Simulation summary

PET-OMat-S (machine-learned potential) run on Zn₂SnCdTe₄ [C2/m, #12] finished: heat of formation = -0.2 eV/atom